DFT results

Calculations on La2IrCu (P2_1/m, No. 11) with r2SCAN yield a ratio of the second-greatest to the greatest of the three principal plasma energies of 0.87, a share of sunlight that a flat surface absorbs of 44 %, a transmittance of daylight through a film 10 nm thick of 27 %, a plasmonic quality −ε1/ε2 at 350 nm of 0.229, a reflectance at 350 nm of 52 % and a contrast of the reflectance between polarisations at 350 nm of 2 points.
With r2SCAN, we obtain for YNi3ZnAl (P2/m, No. 10) a ratio of the second-greatest to the greatest of the three principal plasma energies of 0.86, a share of sunlight that a flat surface absorbs of 35 %, a transmittance of daylight through a film 10 nm thick of 30 %, a plasmonic quality −ε1/ε2 at 633 nm of 0.44, a reflectance at 633 nm of 60 % and a contrast of the reflectance between polarisations at 633 nm of 16 points.
Calculations on Sc5Pt2Bi (I4/mcm, No. 140) with r2SCAN yield a ratio of the second-greatest to the greatest of the three principal plasma energies of 0.79, a share of sunlight that a flat surface absorbs of 48 %, a transmittance of daylight through a film 10 nm thick of 39 %, a plasmonic quality −ε1/ε2 at 633 nm of 0.07, a reflectance at 633 nm of 48 % and a contrast of the reflectance between polarisations at 633 nm of 3 points.
With r2SCAN, we obtain for ZrHg (P4/mmm, No. 123) a ratio of the second-greatest to the greatest of the three principal plasma energies of 1, a share of sunlight that a flat surface absorbs of 44 %, a transmittance of daylight through a film 10 nm thick of 35 %, a plasmonic quality −ε1/ε2 at 633 nm of 0.00, a reflectance at 633 nm of 41 % and a contrast of the reflectance between polarisations at 633 nm of 4 points.
With r2SCAN, we obtain for La3Pd2Sn3 (Cmcm, No. 63) a ratio of the second-greatest to the greatest of the three principal plasma energies of 0.82, a share of sunlight that a flat surface absorbs of 51 %, a transmittance of daylight through a film 10 nm thick of 28 %, a plasmonic quality −ε1/ε2 at 800 nm of 0.00, a reflectance at 800 nm of 49 % and a contrast of the reflectance between polarisations at 800 nm of 10 points.
Calculations on TiTaMo (C2/m, No. 12) with r2SCAN yield a ratio of the second-greatest to the greatest of the three principal plasma energies of 0.87, a share of sunlight that a flat surface absorbs of 37 %, a transmittance of daylight through a film 10 nm thick of 20 %, a plasmonic quality −ε1/ε2 at 633 nm of 0.04, a reflectance at 633 nm of 57 % and a contrast of the reflectance between polarisations at 633 nm of 3 points.
With r2SCAN, we obtain for Ni3Cu5 (Cmmm, No. 65) a ratio of the second-greatest to the greatest of the three principal plasma energies of 1, a share of sunlight that a flat surface absorbs of 32 %, a transmittance of daylight through a film 200 nm thick of 0.00 %, a plasmonic quality −ε1/ε2 at 555 nm of 0.42, a reflectance at 555 nm of 60 % and a contrast of the reflectance between polarisations at 555 nm of 1 points.
With r2SCAN, we obtain for Ba8Pt5 (Amm2, No. 38) a ratio of the second-greatest to the greatest of the three principal plasma energies of 0.88, a share of sunlight that a flat surface absorbs of 55 %, a transmittance of daylight through a film 10 nm thick of 59 %, a plasmonic quality −ε1/ε2 at 633 nm of 0.02, a reflectance at 633 nm of 35 % and a contrast of the reflectance between polarisations at 633 nm of 9 points.
With r2SCAN, we obtain for NdGeSi (Imma) a ratio of the second-greatest to the greatest of the three principal plasma energies of 0.78, a share of sunlight that a flat surface absorbs of 36 %, a transmittance of daylight through a film 10 nm thick of 24 %, a plasmonic quality −ε1/ε2 at 633 nm of 0.36, a reflectance at 633 nm of 60 % and a contrast of the reflectance between polarisations at 633 nm of 19 points.
Calculations on Hf2Se (P63/mmc) with r2SCAN+rVV10 yield a ratio of the second-greatest to the greatest of the three principal plasma energies of 1, a share of sunlight that a flat surface absorbs of 55 %, a transmittance of daylight through a film 10 nm thick of 24 %, a plasmonic quality −ε1/ε2 at 633 nm of 0.00, a reflectance at 633 nm of 45 % and a contrast of the reflectance between polarisations at 633 nm of 9 points.
Calculations on V2AlB6 (P6/mmm, No. 191) with r2SCAN yield a ratio of the second-greatest to the greatest of the three principal plasma energies of 1, a share of sunlight that a flat surface absorbs of 44 %, a transmittance of daylight through a film 10 nm thick of 22 %, a plasmonic quality −ε1/ε2 at 633 nm of 0.00, a reflectance at 633 nm of 57 % and a contrast of the reflectance between polarisations at 633 nm of 8 points.
With r2SCAN, we obtain for SrIrIn4 (Pmma, No. 51) a ratio of the second-greatest to the greatest of the three principal plasma energies of 0.73, a share of sunlight that a flat surface absorbs of 43 %, a transmittance of daylight through a film 10 nm thick of 15 %, a plasmonic quality −ε1/ε2 at 300 nm of 0.375, a reflectance at 300 nm of 50 % and a contrast of the reflectance between polarisations at 300 nm of 10 points.
With r2SCAN+D4, we obtain for Sb8Te3 (R-3m, No. 166) (remark: only rough, in a semimetal) a ratio of the second-greatest to the greatest of the three principal plasma energies of 1.
Calculations on Ni5Zn2Sb (I4/mmm, No. 139) with r2SCAN yield a ratio of the second-greatest to the greatest of the three principal plasma energies of 0.85, a share of sunlight that a flat surface absorbs of 39 %, a transmittance of daylight through a film 10 nm thick of 32 %, a plasmonic quality −ε1/ε2 at 633 nm of 0.50, a reflectance at 633 nm of 62 % and a contrast of the reflectance between polarisations at 633 nm of 8 points.
With r2SCAN, we obtain for HP-LaPdSn a ratio of the second-greatest to the greatest of the three principal plasma energies of 0.60, a share of sunlight that a flat surface absorbs of 46 %, a transmittance of daylight through a film 200 nm thick of 0.00 %, a plasmonic quality −ε1/ε2 at 555 nm of 0.00, a reflectance at 555 nm of 52 % and a contrast of the reflectance between polarisations at 555 nm of 10 points.
Calculations on ErFe2Al (Pmma, No. 51) with r2SCAN yield a ratio of the second-greatest to the greatest of the three principal plasma energies of 0.89, a share of sunlight that a flat surface absorbs of 42 %, a transmittance of daylight through a film 10 nm thick of 23 %, a plasmonic quality −ε1/ε2 at 633 nm of 0.02, a reflectance at 633 nm of 54 % and a contrast of the reflectance between polarisations at 633 nm of 2 points.